With optB88-vdW//r²SCAN+rVV10, we obtain for H2O adsorbed on a full inhibitor layer of 1-hexyne (bound by BuCCH + OH* → C6H9* + H2O; 5.0 per nm²) on a-HfO2 with a surface OH coverage of 6.7 per nm² (lateral cell area: 1.19 nm²) (remark: r2SCAN+rVV10 missed its lab check on layers' densities and losses; one patch of a glass that a learned potential made; the reference surface relaxed to a lower form) an energy of molecular adsorption, with negative values meaning bound of -0.89 eV.